Computed values

1. initially bare anatase TiO2(001) surface at an adsorbed HCl coverage of 1.6 nm⁻², 1.28 nm² cell: r²SCAN+rVV10 (remark: a rebuilt layer, which a real surface needn't reach; from a provisional projection; the starting surface has a lower form) pre-modification mean ICOHP of the back bonds to Ti that survive, at surface O that becomes bonded to 1 added H -7.91 eV, mean ICOHP per intact O–Ti back bond in the modified surface, surface O carrying 1 added H -7.27 eV